HSE06 predicts that Si on Al's site in Al8SbAs7 in F-43m (an ordered alloy, on the 16e site with 3 As + 1 Sb neighbours at a mean 2.49 Å) has a nearest-neighbor Si-As distance (charge state +1) of 2.39 Å and a displacement of Si from the lattice site in charge state +1 of 0.02 Å.